DFT results

## low-density a-InGaZnO4 (ρ = 5.53 g/cm³), In atom (bonded to 5 O at 2.07 to 2.16 Å), defect-free, quenched sample 4
DFT (r2SCAN) results
remark: such values missed their lab check, which had only other elements; a learned potential made the glass
¹¹⁵In NMR quadrupolar coupling parameter C_Q: 260 MHz
η (EFG): 0.46

## ferroelectric Pca2_1 Hf0.5Zr0.5O2(001) film sandwiched between Mo(110) electrodes under short-circuit conditions, 8 cation planes thick, ordered alloy, bcc Mo strained to fit the film, abrupt single-domain model, polarization counted from cubic fluorite, with 1/2 O removed and 1/2 N added for each outermost cation at its top interface
RPBE on r2SCAN+rVV10 geometries results
remark: not checked against measurements
average electron barrier of the two contacts, poled up minus poled down: 0.02 eV
energy of the up-polarized state relative to the down-polarized state: -0.05 J/m²

## NH-covered TiN(111) with one group on every site that the next nitrogen layer would occupy, reaction N-H* + RuO4 → N* and (RuO4·H)*, 0.93 nm² cell
r2SCAN+rVV10 results
dTS(H–O) of the bond formed in the reaction: 1.27 Å
dTS(N–H) of the bond cleaved in the reaction: 1.23 Å
lower bound on the saddle-point imaginary frequency: 1199 cm-1

## Mg at the Σ3 (112)[1-10] symmetric tilt grain boundary in fcc Al, substituting for Al, 5.12 solute atoms per nm²
PBEsol + Landauer transport results
remark: the same calculation in r2SCAN missed its lab check on pure metals' clean boundaries; the solute changed the boundary's structure; may not be converged
solute contribution to the specific grain boundary resistance: 0.025 fΩ m²
area-specific resistance: 0.321 fΩ m²
mean electron reflection probability: 32.4 %
Landauer–Büttiker conductance per unit area: 1.011 ×10¹⁵ S/m²

## Mo-doped In2O3 (Ia-3, 6.25% of In sites substituted, 1.9×10²¹ cm⁻³), periodic array of neutral dopants, site beside 6 O, at the undoped r2SCAN lattice, site symmetry -3, no spin-orbit coupling
TASK on r2SCAN geometries results
remark: not checked against measurements; another form is close in energy, and other methods may prefer it
total spin moment per impurity: 2.99 μB
local magnetization on Mo: 2.62 μB
contribution of Mo's neighbours to the magnetic moment: -0.11 μB

## otherwise H-covered Si(110), reaction Ge2H5* → GeH* + GeH4(g) (elimination from an adsorbed fragment; the group's GeH3 leaves with one of its own H atoms) at two bonded surface atoms (Si-Ge2H5 and Si-H), 1.25 nm² cell
transition-state theory on rev-vdW-DF2//r2SCAN+rVV10 results
remark: not checked against measurements; the products lie above the transition state
log10 of the rate constant in s⁻¹ at 400 °C: 2.9
log10 of the rate constant in s⁻¹ at 600 °C: 5.3
log10 of the rate constant in s⁻¹ at 800 °C: 6.8
log10 of the rate constant in s⁻¹ at 1000 °C: 7.8

## monoclinic ZrO2 (P21/c, #14), oxygen–zirconium divacancy, in its lowest form at each charge
DD-r2SCAN results
remark: the supercell may bias an open shell's anisotropy; not checked against measurements
slope of defect formation energy vs. (001) biaxial tensile strain, charge state -3, Fermi level at VBM: -146 meV/%
formation energy change per unit tensile strain under [100] uniaxial stress, q = -3, EF at the valence band maximum: -171 meV/%

## CH2C* → CH2* + C* on the Si/Ti-terminated C54-TiSi2(131) surface (a < b < c)
RPBE//rev-vdW-DF2 results
ETS − EIS, with the adsorbed reactant as initial state: 1.76 eV

## gaseous Mn(O2CH), name: (formato)manganese
B2GP-PLYP-D3(BJ)//ωB97X-D3(BJ) results
remark: not checked against measurements
ionisation energy (vertical): 7.49 eV
adiabatic IP: 7.30 eV
vertical electron affinity (VEA): 0.74 eV
adiabatic electron affinity (AEA): 0.92 eV
E(neutral) − E(anion) at the anion's equilibrium geometry: 1.22 eV

## CH3CH(CH3)NCHCH3 adsorbed on Si-terminated CoSi2(111)
rev-vdW-DF2 results
shortest adsorbate-to-substrate C–Si bond distance: 1.98 Å
shortest adsorbate-to-substrate N–Si bond distance: 1.86 Å
shortest adsorbate-to-substrate N–Co bond distance: 2.06 Å
max. C-C bond length (adsorbate): 1.53 Å
maximum C–N bond distance in the adsorbate: 1.51 Å

## amorphous In-Ga-Zn oxide (In:Ga:Zn = 4:2:3), O atom (bonded to 1 In, 1 Ga and 2 Zn; 2.93 Å from the defect) at an O vacancy (charge +2; the missing O was bonded to 2 In and 1 Ga; nearest metals In at 2.3 Å, In at 2.3 Å, Ga at 2.4 Å, Zn at 2.6 Å and Zn at 3.4 Å)
LAK on r2SCAN geometries results
remark: such values missed their lab check; a learned potential made the glass; the sign means little, as η is near 1
NQCC C_Q for ¹⁷O: 3.57 MHz

## GaAs (F-43m, #216), under a constant hydrostatic tension of 2 GPa, in shear on (111) along [11-2], other stresses relaxed, stress and strain counted from the hydrostatic state
DFT (r2SCAN) results
volume strain εV under 1.4% applied shear strain: 0.0 %
volume strain εV under 3.5% applied shear strain: 0.0 %
volume strain εV under 7% applied shear strain: -0.1 %
volume strain εV under 10.5% applied shear strain: -0.2 %
volume strain εV under 14% applied shear strain: -0.3 %
volume strain εV under 17.5% applied shear strain: -0.4 %